Simulation summary

Zn4Ga3B3O13 (P-43n) by DFT (r2SCAN) → shear modulus G 55 GPa, Young's modulus of elasticity 148 GPa
BaCuPH (P4/nmm) by r2SCAN+rVV10 → shear modulus G 33 GPa, Young's modulus of elasticity 83 GPa
Lu2CrTh3O12 (Cmmm) by DFT (r2SCAN) → shear modulus G 58 GPa, Young's modulus of elasticity 155 GPa
K3AgAl4O8 (P2_1/c) by r2SCAN+rVV10 → shear modulus G 42 GPa, Young's modulus of elasticity 108 GPa
CoNi4Be8 (C2/m) by DFT (r2SCAN) → shear modulus G 129 GPa, Young's modulus of elasticity 312 GPa
Ag2Ti2VO6(PO4) (Pna2_1) by r2SCAN+rVV10 → shear modulus G 39 GPa, Young's modulus of elasticity 94 GPa
Ni3Be4Si2 (R3m) by DFT (PBEsol) → shear modulus G 66 GPa, Young's modulus of elasticity 175 GPa
Sc3SiSe2 (Immm) by DFT (PBEsol) → shear modulus G 56 GPa, Young's modulus of elasticity 138 GPa
ReCuAl2 (I-4m2) by DFT (r2SCAN) → shear modulus G 90 GPa, Young's modulus of elasticity 233 GPa
Ni2WTe2 (Pnma) by DFT (r2SCAN) → shear modulus G 20 GPa, Young's modulus of elasticity 50 GPa
La2WO6 (Pmn21) by DFT (r2SCAN) → shear modulus G 49 GPa, Young's modulus of elasticity 131 GPa
NbSi2AsP3 (R3m) by r2SCAN+rVV10 → shear modulus G 36 GPa, Young's modulus of elasticity 87 GPa
ScTiO2(BO3) (Cc) by DFT (r2SCAN) → shear modulus G 85 GPa, Young's modulus of elasticity 220 GPa
TlAuS (C2/m) by DFT (r2SCAN) → shear modulus G 4 GPa, Young's modulus of elasticity 12 GPa
Pt4CuInBi3 (P-6m2) by DFT (r2SCAN) → shear modulus G 31 GPa, Young's modulus of elasticity 86 GPa
Na4AgAlTe4 (Pbca) by r2SCAN+rVV10 → shear modulus G 6 GPa, Young's modulus of elasticity 16 GPa